Calculated properties

Crystal & Space group & System & Theory & Remark & Equilibrium activation energy for diffusion by the interstitial mechanism, relative to its most stable site (Mo-rich limit) [eV] & Equilibrium activation energy for diffusion by the interstitial mechanism, relative to its most stable site (C-rich limit) [eV] \\
\hline
Mo₂C & Pbcn, no. 60 & solute Sb atoms, rich limits set by the pure elements or spontaneous vacancies, ignoring other compounds & RPBE on r²SCAN geometries & not checked against measurements & 4.25 & 4.52 \\